Simulation summary

Si(110), with one H on each top Si atom, after adsorbing 3.2 H per nm², removal of one surface atom as SiH3(g), 1.25 nm² cell; HSE06//r2SCAN+rVV10 (remark: not checked against measurements; a rebuilt layer, which a real surface needn't reach; an upper bound); removal energy of the most easily removed site found, with surface species providing any ligands: 2.88 eV
initially bare Cu(100), after adsorbing 23.7 O per nm², removal of one surface atom as CuO(g), 1.01 nm² cell; RPBE//r2SCAN+rVV10 (remark: not checked against measurements; a rebuilt layer, which a real surface needn't reach; an upper bound; its electronic state is in doubt; r2SCAN+rVV10's magnetism here may be an artefact); removal energy of the most easily removed site found, with surface species providing any ligands: 4.52 eV